First-principles data

With r²SCAN+rVV10, we obtain for bis(cyclopentadienyl)cobalt adsorbed on a full inhibitor layer of (dimethylamino)trimethylsilane (bound by SiMe3(NMe2) + H* → SiC3H9* + C2H7N; 2.8 per nm²) on a-SiO2 slab with 4.1 surface OH per nm² (cell footprint 1.45 nm²) (remark: not checked against measurements; one patch of a glass that a learned potential made; the slab has a lower form) an adsorption energy for molecular (undissociated) adsorption, negative if favourable of -0.52 eV.